Computed values

GaN(10-10) (one NH2 per top Ga, one H per top N) after HF adsorption of 8.1 nm⁻², removal of one surface atom as GaF3(g), in-plane supercell area: 0.99 nm2; RPBE//r²SCAN+rVV10 (remark: not checked against measurements; an upper bound); lowest removal energy found among the sites, with any ligands supplied by the surface: 2.59 eV
Ge(100)-(2×1), with one H on each dimer atom, after replacing 6.3 H per nm² by F, removal of one surface atom as GeF(g), 1.28 nm² cell; HSE06//r²SCAN+rVV10 (remark: not checked against measurements; an upper bound); lowest removal energy found among the sites, with any ligands supplied by the surface: 4.21 eV
clean Ir(100) surface after uptake of 10.2 N atoms/nm², removal of one surface atom as Ir(g), in-plane supercell area: 1.18 nm2; rev-vdW-DF2//r²SCAN+rVV10 (remark: not checked against measurements; a rebuilt layer, which a real surface needn't reach; an upper bound); lowest removal energy found among the sites, with any ligands supplied by the surface: 8.67 eV
clean W(110) surface after uptake of 4.7 N atoms/nm², removal of one surface atom as W(g), in-plane supercell area: 0.85 nm2; RPBE//r²SCAN+rVV10 (remark: not checked against measurements; an upper bound); lowest removal energy found among the sites, with any ligands supplied by the surface: 8.58 eV
GaAs(110) surface carrying 17.7 adsorbed fluorine atoms per nm², with no adsorbates beforehand, removal of one surface atom as GaF(g), in-plane supercell area: 1.35 nm2; RPBE//r²SCAN+rVV10 (remark: not checked against measurements; a rebuilt layer, which a real surface needn't reach; an upper bound); lowest removal energy found among the sites, with any ligands supplied by the surface: 2.96 eV
initially bare Cu(100), after adsorbing 1.0 F per nm², removal of one surface atom as Cu(g), 1.01 nm² cell; RPBE//r²SCAN+rVV10 (remark: not checked against measurements; an upper bound); lowest removal energy found among the sites, with any ligands supplied by the surface: 3.28 eV
mixed Br/F-terminated Si(100)-(2×1), made from the one-Br-per-dimer-atom surface by replacing 1.7 Br per nm² with F, removal of one surface atom as SiF(g), in-plane supercell area: 1.18 nm2; HSE06//r²SCAN+rVV10 (remark: not checked against measurements; an upper bound); lowest removal energy found among the sites, with any ligands supplied by the surface: 6.01 eV
H-terminated 4H-SiC(000-1) (one H per top C) with 6.1 H per nm² replaced by Br, removal of one surface atom as SiBr4(g), in-plane supercell area: 0.98 nm2; RPBE//r²SCAN+rVV10 (remark: not checked against measurements; an upper bound; on the hexagonally stacked one of this polytype's two terraces); lowest removal energy found among the sites, with any ligands supplied by the surface: 1.28 eV
amorphous HfO2 with a starting OH coverage of 6.7 nm⁻² and an adsorbed HF loading of 0.8 nm⁻², removal of one surface atom as H2O(g), in-plane supercell area: 1.20 nm2; RPBE//r²SCAN+rVV10 (remark: not checked against measurements; a rebuilt layer, which a real surface needn't reach; an upper bound; one patch of a glass that a learned potential made); lowest removal energy found among the sites, with any ligands supplied by the surface: 0.71 eV
ZrN(100) surface carrying 7.2 adsorbed fluorine atoms per nm², with no adsorbates beforehand, removal of one surface atom as ZrF(g), in-plane supercell area: 0.84 nm2; r²SCAN+rVV10 (remark: not checked against measurements; an upper bound); lowest removal energy found among the sites, with any ligands supplied by the surface: 7.81 eV
7.5 HBr nm⁻² on initially bare hexagonal La2O3(0001), removal of one surface atom as LaBr3(g), in-plane supercell area: 1.20 nm2; rev-vdW-DF2//r²SCAN+rVV10 (remark: not checked against measurements; a rebuilt layer, which a real surface needn't reach; an upper bound); lowest removal energy found among the sites, with any ligands supplied by the surface: 6.38 eV
HfN(100) surface carrying 19.6 adsorbed fluorine atoms per nm², with no adsorbates beforehand, removal of one surface atom as HfF(g), in-plane supercell area: 0.81 nm2; RPBE//r²SCAN+rVV10 (remark: not checked against measurements; a rebuilt layer, which a real surface needn't reach; an upper bound; the slab may be too thin); lowest removal energy found among the sites, with any ligands supplied by the surface: 6.19 eV